Simulation summary

Task: estimate the r²SCAN result for a Ga atom (bonded to 4 O at 1.81 to 1.87 Å) in low-density amorphous InGaZnO4 (5.53 g/cm³) (defect-free quenched configuration #4) (remark: such values missed their lab check; a learned potential made the glass).
Answer: ⁷¹Ga quadrupolar coupling constant C_Q 19.2 MHz and asymmetry ηQ of the quadrupole coupling tensor 0.59

Q: What does HSE06 give for wurtzite AlN alloyed with Ca and Si at 25% and 25% of the cation sites, respectively (fully relaxed, single Al24Ca12Si12N48 SQS)?
A: The piezoelectrically stiffened longitudinal sound velocity along the c axis is 9.14 km s⁻¹.

Q: What does r²SCAN give for a near-interfacial Si DB (three back bonds to C) with added H in a stack of SiO2 on (11-20)-face 4H-SiC (0.8 Å deep in the 4H-SiC, measured from interface 2) (remark: one site in one model; shallow levels aren't counted; a lower structure may be missing)?
A: The stable charge state across the 4H-SiC band gap is 0.00 e.

Task: estimate the scalar-relativistic r2SCAN result for a pair of neutral K and Co atoms in vacuum (lowest-energy state found, μ > 0 for Co(δ+) polarity).
Answer: dipole moment at R = 1.1 Å 1.67 D, dipole moment at R = 1.2 Å 1.12 D, dipole moment at R = 1.3 Å 0.43 D, dipole moment at R = 1.4 Å -0.33 D, dipole moment at R = 1.5 Å -1.11 D and dipole moment at R = 1.6 Å -4.94 D

Task: estimate the DLPNO-CCSD(T)/CBS//B3LYP-D4 plus ωB97M-V/SMD solvation with no outer waters and a literature proton hydration energy result for the acid dissociation equilibrium [In(C2H7NO)(H2O)4]³⁺ ⇌ [In(C2H7NO)(OH)(H2O)3]²⁺ + H⁺ in water (ligand, in any protonation state: ethanolamine) (remark: the same calculation in ωB97M-V/SMD missed its lab check; the method's mean absolute error on like measurements is 4.4 log units).
Answer: pKa (25 °C) 0.0

Q: What does r2SCAN+rVV10 give for one Mn atom on a freestanding ML h-BN membrane with a tetra-vacancy (B site and its three nearest-neighbour sites empty) (remark: not checked against measurements; the atom falls into the opening, which then holds it; leaving the opening costs more)?
A: The through-sheet diffusion barrier from where the atom lands is 0.00 eV.

Q: What does ωB97X-D3(BJ) give for the ligand redistribution SiH2I2(g) + Zn(C2H5)2(g) → SiH2ICH2CH3(g) + Zn(C2H5)I(g)?
A: The new Si–C bond length in the first product is 1.86 Å, the Si–C Mayer bond order in the first product (new bond) is 1.09, the Hirshfeld atomic charge of silicon in product 1 is 0.30 e, the Zn–I internuclear separation for the new bond in the second-listed product is 2.42 Å, the Mayer bond order of the new Zn-I bond in the second product is 1.10 and the Hirshfeld (stockholder) charge on the second product's Zn atom is 0.45 e.

Task: estimate the r²SCAN result for interstitial Si in zinc-blende SiGe in F-43m (an ordered alloy, net spin 0 μB at charge +2 and 1 μB at charge +1) (remark: it has rearranged away from the named sites; one charge is never the lowest (negative U)).
Answer: ΔQ (+2/+1) 7.33 amu^½ Å and largest atomic displacement between the +2 and +1 charge states 0.67 Å

Task: estimate the a collision-limit estimate on CCSD(T)//PBE0-D3(BJ) result for the gas-phase reaction [Nb(NH2)5]2 → 2 Nb(NH2)5 (remark: not checked against measurements).
Answer: log10(k∞,max/s⁻¹) at 200 °C 6.4, log10(k∞,max/s⁻¹) at 300 °C 9.1 and log10(k∞,max/s⁻¹) at 400 °C 10.9

Task: estimate the r²SCAN result for a Ga atom (neighbours O at 1.87, 1.92, 1.92, 1.94 and 1.96 Å; nearest metal Ga at 2.84 Å; 4.3 Å from the defect) at interstitial H (charge 0; as a hydroxyl; nearest metals Ga at 2.1 Å, Ga at 2.4 Å, Ga at 2.6 Å, Ga at 2.9 Å and Ga at 3.4 Å) in a-Ga2O3 (remark: not checked against measurements; a learned potential made the glass; this method's Ga and In couplings were 30 to 70% too small in two measured radicals; the isotropic part lacks core polarization; this form is never the stable one in HSE06).
Answer: isotropic ⁶⁹Ga hyperfine interaction A_iso 42.0 MHz, ⁶⁹Ga hyperfine tensor principal component with the smallest absolute value 41.1 MHz, intermediate-magnitude ⁶⁹Ga A-tensor principal component 42.0 MHz and ⁶⁹Ga hyperfine principal value (largest in magnitude) 43.0 MHz

Q: What does rev-vdW-DF2//r2SCAN+rVV10 give for the reaction O-H* + (O)2MoCl3* → (O)3MoCl2* + HCl (later ligand exchange; following O-H* + MoCl5 → O-MoCl4* + HCl and then O-H* + O-MoCl4* → (O)2MoCl3* + HCl; the grafted Mo is bonded to two O and one OH of the surface) on hydroxyl-covered α-Al2O3(0001) surface bearing 15.3 bridging OH groups nm⁻² (periodic surface cell, 1.37 nm²) (remark: not checked against measurements; the initial surface has a lower form)?
A: The overall reaction energy, products separated is 0.76 eV and the energy change of reaction up to the adsorbed products is 0.32 eV.

Q: What does PBEsol ΔSCF on r2SCAN+rVV10 geometries give for a surface N atom (bonded to 3 Si; level with the surface's top heavy atom; one of 3 alike) of bare β-Si3N4(0001) (remark: its lab check passed, but had no case like this; the surface is metastable, as it has a lower form)?
A: The N 1s ionization potential (IP, relative to vacuum, aligned to one experimental line) is 404.23 eV and the N 1s relative binding energy (substrate line set to zero) is 1.42 eV.